Computed values

technetium trichloride (TcCl3) (space group C2/m), two-dimensional crystal, 2 layers
functional: HSE06+D3(BJ)
ionization potential (IP): 6.47 eV

lithium hafnium chloride (Li2HfCl6), two-dimensional crystal
functional: HSE12s
ionization potential (IP): 9.30 eV

hafnium tin platinum selenide HfSnPtSe6, two-dimensional crystal
functional: MS1
ionization potential (IP): 5.93 eV

gold gallium telluride AuGaTe2 (space group Ibam), two-dimensional crystal, 2 layers
functional: HSE06+D3(BJ)
ionization potential (IP): 5.61 eV